Computed values

V_O + H near the interface of a-ZrO2 on a-Al2O3, z = 0.1 Å into amorphous Al2O3, with z = 0 at interface 1 by HISS (remark: one site in one model; a metastable level in HSE06; the passivant doesn't stay bonded at the defect; the defect moves or rebonds away from this site; a nearby site is lower; a lower state of another sort isn't counted; includes a wider rearrangement of the stack; the same calculation in HSE06 missed its lab check) → defect level (+2/+1) above EV of a-ZrO2 3.01 eV